Computed values

1. monoclinic hafnia, Ta<sub>Hf</sub>-Zr<sub>Hf</sub> associate, charge -1, spin 1, about C1 symmetry, nucleus: Hf with 7 O at 2.04 to 2.26 Å, 3.4 Å from the atom with the most spin: PBEsol on HSE06 geometries (remark: hardly checked against measurements for such a metal; the isotropic part lacks core polarization) isotropic component of the ¹⁷⁷Hf hyperfine tensor 7.50 MHz, axial part (A∥ − A<sub>iso</sub>)/2 of the ¹⁷⁷Hf hyperfine tensor -0.20 MHz